1. In-Ga-Zn oxide (amorphous, 1:1:2 metal atomic ratio), In atom (with a share of the trapped electrons; neighbours O at 2.11, 2.23, 2.24, 2.32 and 2.32 Å; nearest metal In at 2.86 Å; 3.62 Å from the defect) at an O vacancy holding one H (charge -1; as H on metal; the missing O was bonded to 1 In and 2 Zn; nearest metals Zn at 1.9 Å, Zn at 2.3 Å, Zn at 2.9 Å, In at 2.9 Å and Zn at 3.3 Å): DFT (r2SCAN) (remark: a learned potential made the glass; it may ionize in a larger cell; metals trap two of the electrons, and in HSE06 such forms are almost never as stable as charge +1; includes a lasting rearrangement of the glass) defect-induced increase in the s-electron population of the atom's sphere 0.07